DFT results

Zr₂Rh₂In (space group #127)
functional: PBEsol
formation energy per atom: -0.72 eV/atom

In₆Te₂SeS₁₂ (space group #87)
functional: PET-OMat-S (machine-learned potential)
formation energy per atom: -0.36 eV/atom

InAuZrTe3 (space group P21/m)
functional: r2SCAN
remark: doubtful: it includes the strain energy of another functional's geometry
formation energy per atom: -0.59 eV/atom

Ag₃TeS₃F (space group #160)
functional: WC
remark: doubtful: it includes the strain energy of another functional's geometry
formation energy per atom: -0.24 eV/atom

HfTaN₂ (space group #164)
functional: OFR2
remark: doubtful: it includes the strain energy of another functional's geometry
formation energy per atom: -1.33 eV/atom

Au₆Ag₅Ge (space group #71)
functional: PET-OMat-S (machine-learned potential)
formation energy per atom: -0.04 eV/atom

Mg4CdTe5 (space group R3m)
functional: SCAN
remark: doubtful: it includes the strain energy of another functional's geometry
formation energy per atom: -0.89 eV/atom

La₂Au (space group #62)
functional: WC
remark: doubtful: it includes the strain energy of another functional's geometry
formation energy per atom: -0.51 eV/atom

Sr₂Ni₂As₂N (space group #12)
functional: HSE06
remark: doubtful: it includes the strain energy of another functional's geometry
formation energy per atom: -0.61 eV/atom

CsRbAg₆S₄ (space group #12)
functional: r2SCAN
formation energy per atom: -0.53 eV/atom

CaPb₄Se₅ (space group #87)
functional: SG4
remark: doubtful: it includes the strain energy of another functional's geometry
formation energy per atom: -0.80 eV/atom

Ti₆In₂N (space group #123)
functional: r²SCAN+SOC
remark: doubtful: it includes the strain energy of another functional's geometry
formation energy per atom: -0.63 eV/atom

Sn₄Si₄CGe₇ (space group #8)
functional: AM05
remark: doubtful: it includes the strain energy of another functional's geometry
formation energy per atom: 0.20 eV/atom

RuCo₄Al₂Si₃ (space group #38)
functional: PET-OMat-S (machine-learned potential)
formation energy per atom: -0.55 eV/atom

Ru5Co7 (space group P-6m2)
functional: LDA
remark: doubtful: it includes the strain energy of another functional's geometry
formation energy per atom: 0.14 eV/atom

MgSnN₂ (space group #33)
functional: PBEsol
remark: doubtful: two programs disagree under PBEsol
formation energy per atom: -0.44 eV/atom

MgTiAuAg (space group #216)
functional: r2SCAN
formation energy per atom: -0.29 eV/atom

In3PAs2 (space group Imm2)
functional: WC
remark: doubtful: it includes the strain energy of another functional's geometry
formation energy per atom: -0.21 eV/atom

WHfTe₄ (space group #8)
functional: rSCAN
remark: doubtful: it includes the strain energy of another functional's geometry
formation energy per atom: -0.35 eV/atom

Li₂SiSe₂S (space group #36)
functional: WC
remark: doubtful: it includes the strain energy of another functional's geometry
formation energy per atom: -0.92 eV/atom

HfTiS₂Se₂ (space group #6), ultrathin sheet, 1L nanosheet
functional: rev-vdW-DF2
formation energy per atom: -1.33 eV/atom

CrRu₅ (space group #38)
functional: MACE-MPA-0 (machine-learned potential)
formation energy per atom: 0.02 eV/atom

Al₄NP₃ (space group #8)
functional: PBEsol+D3
remark: doubtful: it includes the strain energy of another functional's geometry
formation energy per atom: -0.65 eV/atom

VCr3Rh20 (space group Fmm2)
functional: r2SCAN
formation energy per atom: -0.07 eV/atom